Computed values

Crystal	Space group	Method	Remark	Result
Mn2 Te4 Ti1	C2/m	r2SCAN+rVV10	-	elongation of the equilibrium shape 1.08; flatness of the equilibrium shape 1.41; share of the equilibrium shape on its main form of face 40 %; mean surface energy of the equilibrium shape 0.473 J/m²; formation energy of a 5 nm particle -0.531 eV per atom; sphericity of the equilibrium shape 0.88
OsSbTe	P21/c	r2SCAN+rVV10	-	elongation of the equilibrium shape 1; flatness of the equilibrium shape 1.01; share of the equilibrium shape on its main form of face 20 %; mean surface energy of the equilibrium shape 1.44 J/m²; formation energy of a 5 nm particle 0.120 eV per atom; sphericity of the equilibrium shape 0.94
Ti5Co2Zn4	Pbam	r2SCAN	-	elongation of the equilibrium shape 1; flatness of the equilibrium shape 1.025; share of the equilibrium shape on its main form of face 14 %; mean surface energy of the equilibrium shape 2.04 J/m²; formation energy of a 5 nm particle -0.079 eV per atom; sphericity of the equilibrium shape 0.96
β-magnesium sulfate	-	r2SCAN	with most of the surface rearranged	elongation of the equilibrium shape 1.17; flatness of the equilibrium shape 1.28; share of the equilibrium shape on its main form of face 51 %; mean surface energy of the equilibrium shape 0.62 J/m²; formation energy of a 5 nm particle -2.058 eV per atom; sphericity of the equilibrium shape 0.905
W2Si	Fddd	r2SCAN	-	elongation of the equilibrium shape 1.05; flatness of the equilibrium shape 1.02; share of the equilibrium shape on its main form of face 25.9 %; mean surface energy of the equilibrium shape 2.75 J/m²; formation energy of a 5 nm particle 0.149 eV per atom; sphericity of the equilibrium shape 0.96
O8 Sr6 Zr1	Fm-3m	r2SCAN	-	elongation of the equilibrium shape 1; flatness of the equilibrium shape 1; mean surface energy of the equilibrium shape 0.66 J/m²; formation energy of a 5 nm particle -3.055 eV per atom
Sc6IrTe2	P-62m	r2SCAN	-	elongation of the equilibrium shape 1.7; flatness of the equilibrium shape 1; share of the equilibrium shape on its main form of face 66 %; mean surface energy of the equilibrium shape 0.86 J/m²; formation energy of a 5 nm particle -0.754 eV per atom; sphericity of the equilibrium shape 0.90
C3 N1 Ta4	Pm-3m	r2SCAN	-	elongation of the equilibrium shape 1; flatness of the equilibrium shape 1; share of the equilibrium shape on its main form of face 100 %; mean surface energy of the equilibrium shape 1.574 J/m²; formation energy of a 5 nm particle -0.614 eV per atom